Within PBE0-D3(BJ)/SMD//B3LYP-D4, the rupture of the Si–N linkage of Si(NH<sub>2</sub>)(OH)<sub>2</sub>–N(SiH<sub>3</sub>)<sub>2</sub> (a molecular model of silicon nitride) on reaction with the F⁻ ion in water (3 further explicit waters, etchant at 1 mol/L, associative path) (remark: this method missed its lab check; ωB97M-V's Si-N barriers are far below those from measured etch rates) is found to have a Gibbs free energy barrier at 25 °C (largest rise from the reactants or any preceding minimum) of 78.4 kJ mol⁻¹ and a base-10 logarithm of the per-bond Eyring rate in s⁻¹ at 25 °C and an etchant concentration of 1 mol L⁻¹ of -0.9.
the SiF<sub>3</sub>-SnH<sub>3</sub> + HO<sub>2</sub>⁻ reaction in aqueous solution (Si–Sn bond oxidation, SiGeSn cluster model) (3 further explicit waters, etchant at 1 mol/L, multistep oxidation) was studied in r²SCAN-D4/SMD//B3LYP-D4 (remark: this method missed its lab check; B3LYP-D4 and ωB97M-V disagree, so the saddle may be misplaced), where its Gibbs free energy of activation ΔG‡ at 25 °C for the greatest climb from the reactants or any previously reached minimum (whether or not on the path) equals 41.9 kJ mol⁻¹ and its base-10 logarithm of the per-bond Eyring rate in s⁻¹ at 25 °C and an etchant concentration of 1 mol L⁻¹ equals 5.4.
Si–N scission by HF<sub>2</sub>⁻(aq) at Si(OH)<sub>2</sub>-NH in cyclo-Si(OH)<sub>2</sub>NH(SiH<sub>2</sub>NH)<sub>2</sub> (Si3N4 cluster model) (3 further explicit waters, etchant at 1 mol/L, associative path) was studied in PBE0-D3(BJ)/SMD//B3LYP-D4 (remark: this method missed its lab check; ωB97M-V's Si-N barriers are far below those from measured etch rates), where its Gibbs free energy barrier at 25 °C (largest rise from the reactants or any preceding minimum) equals 64.5 kJ mol⁻¹ and its base-10 logarithm of the per-bond Eyring rate in s⁻¹ at 25 °C and an etchant concentration of 1 mol L⁻¹ equals 1.5.
Si-Si bond oxidation by Br<sub>2</sub> in water (silicon cluster model Si(SiH<sub>3</sub>)<sub>2</sub>(OH)-SiH<sub>3</sub>) (3 further explicit waters, etchant at 1 mol/L, one-step oxidation) was studied in PBE0-D3(BJ)/SMD//B3LYP-D4 (remark: this method missed its lab check), where its Gibbs free energy barrier at 25 °C (largest rise from the reactants or any preceding minimum) equals 51.5 kJ mol⁻¹ and its base-10 logarithm of the per-bond Eyring rate in s⁻¹ at 25 °C and an etchant concentration of 1 mol L⁻¹ equals 3.8.
the aqueous cleavage of the Si-C bond of Si(OH)3-CH2SiH3 (a cluster model of SiC or SiCO) by water (helped by ethylenediamine) (3 further explicit waters, etchant at 1 mol/L, associative path) was studied in ωB97M-V/C-PCM//B3LYP-D4 (remark: this method missed its lab check), where its Gibbs free energy barrier at 25 °C (largest rise from the reactants or any preceding minimum) equals 114.8 kJ mol⁻¹ and its base-10 logarithm of the per-bond Eyring rate in s⁻¹ at 25 °C and an etchant concentration of 1 mol L⁻¹ equals -7.3.
Within r²SCAN-D4/SMD//B3LYP-D4, the wet-etch step in which aqueous F⁻ breaks the Si-O bond of the SiO<sub>2</sub> cluster model Si(OH)F<sub>2</sub>-OSiH<sub>3</sub> (2 further explicit waters, etchant at 1 mol/L, an alternative to the lowest path found, associative path) (remark: this method missed its lab check) is found to have a Gibbs free energy barrier at 25 °C (largest rise from the reactants or any preceding minimum) of 62.2 kJ mol⁻¹.
Within ωB97M-V/C-PCM//B3LYP-D4, the Si–N bond-breaking reaction between HF and Si(NHSiH<sub>3</sub>)<sub>2</sub>(NH<sub>2</sub>)-NHSiH<sub>3</sub> (silicon nitride in the cluster approximation) under aqueous conditions (3 further explicit waters, etchant at 1 mol/L, an alternative to the lowest path found, associative path) (remark: this method missed its lab check; ωB97M-V's Si-N barriers are far below those from measured etch rates) is found to have a Gibbs free energy barrier at 25 °C (largest rise from the reactants or any preceding minimum) of 71.5 kJ mol⁻¹.
the aqueous cleavage of the Si-N bond of Si(OH)3-NHSiH3 (a cluster model of silicon nitride) by NH2OH (by its O) (3 further explicit waters, etchant at 1 mol/L, associative path) was studied in PBE0-D3(BJ)/SMD//B3LYP-D4 (remark: this method missed its lab check; ωB97M-V's Si-N barriers are far below those from measured etch rates), where its Gibbs free energy barrier at 25 °C (largest rise from the reactants or any preceding minimum) equals 76.3 kJ mol⁻¹ and its base-10 logarithm of the per-bond Eyring rate in s⁻¹ at 25 °C and an etchant concentration of 1 mol L⁻¹ equals -0.6.
the aqueous cleavage of the Si-O bond of Si(OH)2-O in the ring Si(OH)2O(Si(OH)2O)2 (a cluster model of strained SiO2) by F⁻ (3 further explicit waters, etchant at 1 mol/L, associative path) was studied in PBE0-D3(BJ)/SMD//B3LYP-D4 (remark: this method missed its lab check), where its Gibbs free energy barrier at 25 °C (largest rise from the reactants or any preceding minimum) equals 59.7 kJ mol⁻¹ and its base-10 logarithm of the per-bond Eyring rate in s⁻¹ at 25 °C and an etchant concentration of 1 mol L⁻¹ equals 2.3.
Within PBE0-D3(BJ)/SMD//B3LYP-D4, Si–O bond cleavage in SiH(OH)<sub>2</sub>–OSiH<sub>3</sub> (HSQ cluster model) by H2O in aqueous solution (3 further explicit waters, in pure water, associative path) (remark: this method missed its lab check) is found to have a Gibbs free energy barrier at 25 °C (largest rise from the reactants or any preceding minimum) of 75.4 kJ mol⁻¹ and a common logarithm of the transition-state theory (TST) rate per bond per second in pure water at 25 °C of -0.4.
the aqueous cleavage of the Si-O bond of Si(OH)2-O in the ring Si(OH)2O(Si(OH)2O) (a cluster model of strained SiO2) by OH⁻ (3 further explicit waters, etchant at 1 mol/L, an alternative to the lowest path found, associative path) was studied in DLPNO-CCSD(T)/CBS//B3LYP-D4 plus ωB97M-V/SMD solvation (remark: this method missed its lab check), where its Gibbs free energy barrier at 25 °C (largest rise from the reactants or any preceding minimum) equals 55.0 kJ mol⁻¹.
Within ωB97M-V/C-PCM//B3LYP-D4, the aqueous cleavage of the Si-Si bond of Si(SiH3)2(OH)-SiH3 (a cluster model of silicon) by F⁻ (6 further explicit waters, etchant at 1 mol/L, associative path) (remark: this method missed its lab check; rough, as its top isn't a saddle) is found to have a Gibbs free energy barrier at 25 °C (largest rise from the reactants or any preceding minimum) of 57.9 kJ mol⁻¹ and a base-10 logarithm of the per-bond Eyring rate in s⁻¹ at 25 °C and an etchant concentration of 1 mol L⁻¹ of 2.7.
HBr-mediated Al–Sb bond scission in the AlSb model cluster Al(OH)<sub>2</sub>(H<sub>2</sub>O)-SbH<sub>2</sub> in water (3 further explicit waters, etchant at 1 mol/L, its parts already together, a path on which the metal first binds the new group) was studied in r²SCAN-D4/SMD//B3LYP-D4 (remark: this method missed its lab check; the metal has fewer neighbors than in many solids, so may react far more easily than its film; the metal may hold too few waters; ωB97M-V's barriers on metals are below measured ones), where its Gibbs free energy barrier at 25 °C (largest rise from the reactants or any preceding minimum) equals 43.4 kJ mol⁻¹ and its log10 of the Eyring rate constant per bond (s⁻¹) at 25 °C and 1 M preassociated etchant equals 5.2.
the aqueous oxidation of the Si-Ge bond of Si(OH)3-GeH3 (a cluster model of SiGe) by H2O2 (3 further explicit waters, etchant at 1 mol/L, an alternative to the lowest path found, multistep oxidation) was studied in PBE0-D3(BJ)/SMD//B3LYP-D4 (remark: this method missed its lab check; ωB97M-V's barriers for Ge and SiGe are far above those from measured etch rates), where its Gibbs free energy barrier at 25 °C (largest rise from the reactants or any preceding minimum) equals 80.9 kJ mol⁻¹.
the Si-O bond-breaking reaction between the SiON model cluster Si(NH<sub>2</sub>)<sub>2</sub>(OH)-OSiH<sub>3</sub> and water in aqueous solution (3 further explicit waters, in pure water, an alternative to the lowest path found, associative path) was studied in ωB97M-V/C-PCM//B3LYP-D4 (remark: this method missed its lab check), where its Gibbs free energy barrier at 25 °C (largest rise from the reactants or any preceding minimum) equals 71.6 kJ mol⁻¹.
Within LC-ωPBE-D3(BJ)/SMD//B3LYP-D4, the aqueous cleavage of the Si-O bond of Si(OSi(OH)3)(OH)2-OSi(OH)3 (a cluster model of SiO2) by H3PO4 (3 further explicit waters, etchant at 1 mol/L, an alternative to the lowest path found, associative path) (remark: this method missed its lab check) is found to have a Gibbs free energy barrier at 25 °C (largest rise from the reactants or any preceding minimum) of 60.7 kJ mol⁻¹.
Within LC-ωPBE-D3(BJ)/SMD//B3LYP-D4, the aqueous cleavage of the P-O bond of PO(OH)2-OPO(OH)2 (a cluster model of phosphosilicate glass) by F⁻ (3 further explicit waters, etchant at 1 mol/L, an alternative to the lowest path found, dissociative path) (remark: this method missed its lab check; rough, as a constrained structure stands in for a saddle) is found to have a Gibbs free energy barrier at 25 °C (largest rise from the reactants or any preceding minimum) of 122.6 kJ mol⁻¹.
Within ωB97M-V/C-PCM//B3LYP-D4, the aqueous cleavage of the Ge-Si bond of Ge(SiH3)(OH)2-SiH3 (a cluster model of SiGe) by HF2⁻ (2 further explicit waters, etchant at 1 mol/L, an alternative to the lowest path found, associative path) (remark: this method missed its lab check; ωB97M-V's barriers for Ge and SiGe are far above those from measured etch rates) is found to have a Gibbs free energy barrier at 25 °C (largest rise from the reactants or any preceding minimum) of 133.2 kJ mol⁻¹.
Within ωB97M-V/SMD//B3LYP-D4, cleavage of the Si–O bond of Si(CH<sub>3</sub>)<sub>3</sub>–OSiH<sub>3</sub>, a molecular model of a low-κ organosilicate dielectric, by HF together with H<sub>3</sub>PO<sub>4</sub> in water (3 further explicit waters, etchant at 1 mol/L, its parts already together, direct path with no adduct) (remark: this method missed its lab check) is found to have a Gibbs free energy barrier at 25 °C (largest rise from the reactants or any preceding minimum) of 99.6 kJ mol⁻¹ and a log10 of the Eyring rate constant per bond (s⁻¹) at 25 °C and 1 M preassociated etchant of -4.7.
HF/H<sub>3</sub>O⁺-mediated cleavage of the Hf–N bond in aqueous solution (oxidised hafnium nitride surface modelled as a Hf(OH)<sub>3</sub>-NH<sub>2</sub> cluster) (3 further explicit waters, etchant at 1 mol/L, its parts already together, a path on which the metal first binds the new group) was studied in ωB97M-V/SMD//B3LYP-D4 (remark: this method missed its lab check; the metal has fewer neighbors than in many solids, so may react far more easily than its film; the metal may hold too few waters; ωB97M-V's barriers on metals are below measured ones), where its Gibbs free energy barrier at 25 °C (largest rise from the reactants or any preceding minimum) equals 57.2 kJ mol⁻¹ and its log10 of the Eyring rate constant per bond (s⁻¹) at 25 °C and 1 M preassociated etchant equals 2.8.
Within ωB97M-V/SMD//B3LYP-D4, aqueous-phase scission of the titanium–oxygen bond in Ti(OH)<sub>3</sub>-OTi(OH)<sub>3</sub> (a molecular model for TiO<sub>2</sub>) by the OH⁻ ion (3 further explicit waters, etchant at 1 mol/L, hydrolysis) (remark: this method missed its lab check; the metal has fewer neighbors than in many solids, so may react far more easily than its film; the metal may hold too few waters; ωB97M-V's barriers on metals are below measured ones; forms with a further bridge, which can be much lower, were left out) is found to have a Gibbs free energy barrier at 25 °C (largest rise from the reactants or any preceding minimum) of 36.2 kJ mol⁻¹ and a base-10 logarithm of the per-bond Eyring rate in s⁻¹ at 25 °C and an etchant concentration of 1 mol L⁻¹ of 6.5.
Within LC-ωPBE-D3(BJ)/SMD//B3LYP-D4, Ge–H oxidation in Ge(SiH<sub>3</sub>)F<sub>2</sub>–H (SiGe cluster model) by H<sub>2</sub>O<sub>2</sub>(aq) (3 further explicit waters, etchant at 1 mol/L, multistep oxidation) (remark: this method missed its lab check; ωB97M-V's barriers for Ge and SiGe are far above those from measured etch rates) is found to have a Gibbs free energy barrier at 25 °C (largest rise from the reactants or any preceding minimum) of 154.0 kJ mol⁻¹ and a base-10 logarithm of the per-bond Eyring rate in s⁻¹ at 25 °C and an etchant concentration of 1 mol L⁻¹ of -14.2.
Within ωB97M-V/SMD//B3LYP-D4, the aqueous cleavage of the Si-C bond of Si(OH)3-CH2Cl (a cluster model of a low-k film, as made or after a plasma) by HF (3 further explicit waters, etchant at 1 mol/L, associative path) (remark: this method missed its lab check) is found to have a Gibbs free energy barrier at 25 °C (largest rise from the reactants or any preceding minimum) of 146.8 kJ mol⁻¹, a base-10 logarithm of the per-bond Eyring rate in s⁻¹ at 25 °C and an etchant concentration of 1 mol L⁻¹ of -12.9 and a log10 of the bimolecular Eyring rate constant per bond (L mol⁻¹ s⁻¹, 25 °C, dilute limit) of -12.9.
acid hydrolysis of the Si–O bond in the SiO<sub>2</sub> cluster model Si(OH)<sub>2</sub>F-OSiH<sub>3</sub> by aqueous H<sub>3</sub>O⁺ (4 further explicit waters, etchant at 1 mol/L, an alternative to the lowest path found, associative path) was studied in LC-ωPBE-D3(BJ)/SMD//B3LYP-D4 (remark: this method missed its lab check; probably too high, as the hydronium must stay beside the bond), where its Gibbs free energy barrier at 25 °C (largest rise from the reactants or any preceding minimum) equals 68.9 kJ mol⁻¹.
aqueous-phase hydrolysis of the Si–O linkage in Si(CH<sub>3</sub>)<sub>3</sub>-OSiH<sub>3</sub>, a cluster mimicking a low-dielectric-constant organosilicate, with the assistance of H<sub>3</sub>PO<sub>4</sub> (3 further explicit waters, etchant at 1 mol/L, direct path with no adduct) was studied in r²SCAN-D4/SMD//B3LYP-D4 (remark: this method missed its lab check), where its Gibbs free energy barrier at 25 °C (largest rise from the reactants or any preceding minimum) equals 101.8 kJ mol⁻¹ and its base-10 logarithm of the per-bond Eyring rate in s⁻¹ at 25 °C and an etchant concentration of 1 mol L⁻¹ equals -5.0.
the aqueous oxidation of the Si-Sb bond of SiH2(OH)-SbH2 (a cluster model of antimony-doped silicon) by peracetic acid (3 further explicit waters, etchant at 1 mol/L, multistep oxidation) was studied in ωB97M-V/SMD//B3LYP-D4 (remark: this method missed its lab check; B3LYP-D4 and ωB97M-V disagree, so the saddle may be misplaced), where its Gibbs free energy barrier at 25 °C (largest rise from the reactants or any preceding minimum) equals 91.1 kJ mol⁻¹, its base-10 logarithm of the per-bond Eyring rate in s⁻¹ at 25 °C and an etchant concentration of 1 mol L⁻¹ equals -3.2 and its log10 of the bimolecular Eyring rate constant per bond (L mol⁻¹ s⁻¹, 25 °C, dilute limit) equals -3.2.
Within r²SCAN-D4/SMD//B3LYP-D4, Y–O bond rupture upon HF<sub>2</sub>⁻ attack on the Y-silicate model compound Y(OH)<sub>2</sub>(H<sub>2</sub>O)-OSi(OH)<sub>3</sub> in aqueous media (3 further explicit waters, etchant at 1 mol/L, an alternative to the lowest path found, a path on which the metal first binds the new group) (remark: this method missed its lab check; the metal has fewer neighbors than in many solids, so may react far more easily than its film; the metal may hold too few waters; ωB97M-V's barriers on metals are below measured ones; forms with a further bridge, which can be much lower, were left out) is found to have a Gibbs free energy barrier at 25 °C (largest rise from the reactants or any preceding minimum) of 40.3 kJ mol⁻¹.
the aqueous cleavage of the Si-O bond of Si(CH3)3-OSi(OH)3 (a cluster model of a silylated oxide or low-k film) by HF with HCl (3 further explicit waters, etchant at 1 mol/L, its parts already together, direct path with no adduct) was studied in r²SCAN-D4/SMD//B3LYP-D4 (remark: this method missed its lab check), where its Gibbs free energy barrier at 25 °C (largest rise from the reactants or any preceding minimum) equals 94.9 kJ mol⁻¹ and its log10 of the Eyring rate constant per bond (s⁻¹) at 25 °C and 1 M preassociated etchant equals -3.8.
Within r²SCAN-D4/SMD//B3LYP-D4, the aqueous cleavage of the B-O bond of B(OH)2-OSi(OH)3 (a cluster model of borosilicate glass) by two HF (3 further explicit waters, etchant at 1 mol/L, its parts already together, associative path) (remark: this method missed its lab check) is found to have a Gibbs free energy barrier at 25 °C (largest rise from the reactants or any preceding minimum) of 38.5 kJ mol⁻¹ and a log10 of the Eyring rate constant per bond (s⁻¹) at 25 °C and 1 M preassociated etchant of 6.0.
Within r²SCAN-D4/SMD//B3LYP-D4, the aqueous oxidation of the Si-Si bond of Si(OSiH3)(SiH3)2-SiH3 (a cluster model of silicon under its native oxide) by peracetic acid (3 further explicit waters, etchant at 1 mol/L, multistep oxidation) (remark: this method missed its lab check) is found to have a Gibbs free energy barrier at 25 °C (largest rise from the reactants or any preceding minimum) of 62.4 kJ mol⁻¹ and a base-10 logarithm of the per-bond Eyring rate in s⁻¹ at 25 °C and an etchant concentration of 1 mol L⁻¹ of 1.9.
Si–O bond cleavage in Si(OH)<sub>3</sub>-OAl(OH)<sub>2</sub>(H<sub>2</sub>O) (aluminum silicate cluster model) by H<sub>3</sub>PO<sub>4</sub> in aqueous solution (3 further explicit waters, etchant at 1 mol/L, associative path) was studied in ωB97M-V/C-PCM//B3LYP-D4 (remark: this method missed its lab check; the metal has fewer neighbors than in many solids, so may react far more easily than its film; the metal may hold too few waters; forms with a further bridge, which can be much lower, were left out), where its Gibbs free energy barrier at 25 °C (largest rise from the reactants or any preceding minimum) equals 55.4 kJ mol⁻¹ and its base-10 logarithm of the per-bond Eyring rate in s⁻¹ at 25 °C and an etchant concentration of 1 mol L⁻¹ equals 3.1.
Within DLPNO-CCSD(T)/CBS//B3LYP-D4 plus ωB97M-V/SMD solvation, the rupture of the Si–N linkage of SiH(OH)<sub>2</sub>–NHSiH<sub>3</sub> (a molecular model of silicon nitride) on reaction with the F⁻ ion in water (3 further explicit waters, etchant at 1 mol/L, associative path) (remark: this method missed its lab check; ωB97M-V's Si-N barriers are far below those from measured etch rates) is found to have a Gibbs free energy barrier at 25 °C (largest rise from the reactants or any preceding minimum) of 68.3 kJ mol⁻¹ and a base-10 logarithm of the per-bond Eyring rate in s⁻¹ at 25 °C and an etchant concentration of 1 mol L⁻¹ of 0.8.